DFT results

Rh(PF3)2 on Rh(111) was studied in rev-vdW-DF2 (remark: this method missed its lab check), where its energy of formation from Rh(s), HF(g), PH3(g) and H2(g) equals -4.75 eV.
Within optB88-vdW//rev-vdW-DF2, CH3CHCH on Ir(111) (remark: the same calculation in rev-vdW-DF2 missed its lab check; some starts fell apart, so it may be short-lived) is found to have a formation energy with CH4(g) and H2(g) as reference states of 1.79 eV.
Within optB88-vdW//rev-vdW-DF2, CH3CH2C adsorbed on Si-terminated NiSi2(111) (remark: the same calculation in rev-vdW-DF2 missed its lab check) is found to have a formation energy with CH4(g) and H2(g) as reference states of 2.98 eV.
CH3CH2CH2CH* on Al/Sc-terminated Al3Sc(111) was studied in rev-vdW-DF2 (remark: this method missed its lab check), where its formation energy with CH4(g) and H2(g) as reference states equals 2.13 eV.